Calculated properties

CsRbLi2I4 in Imm2, +1% biaxial strain in the (100) plane by DFT-r2SCAN -> unit-cell edge length a 4.679 Å, b lattice parameter 8.365 Å, c 17.25 Å, density 3.639 g/cm3, average distance from each atom to its closest neighbor 3.030 Å, d_min(Cs–first shell) 3.820 Å